compound; symmetry; functional; remark; result
FeTaO₄ (iron orthotantalate); #35; DFT-LDA; "not the ground state; doubtful: it includes the strain energy of another functional's geometry"; total energy with respect to the P21/c structure -16.18 meV per atom
Si2N2O; Cmc21; HSE; -; computed minimum vertical band gap 6.578 eV